Calculated properties

| formula | space group | functional | remark | energy of mixing from Al4PAs3 and Al4PSb3 in the Cm structure [meV/atom] |
|---|---|---|---|---|
| Al4As2PSb | Cm, monoclinic | DFT-LDA | doubtful: it includes the strain energy of another functional's geometry | 18.98 |